## SiSO$_{4}$ [P1, No. 1]
r2SCAN+rVV10 results
density: 2.56 g/cm³
energy above competing phases: 32 meV/atom
cohesive energy: 5.25 eV/atom

## Ca$_{2}$MgCdAs$_{2}$Cl$_{2}$ [P3m1, No. 156]
r2SCAN results
density: 3.48 g/cm³
energy above competing phases: 21 meV/atom
cohesive energy: 3.51 eV/atom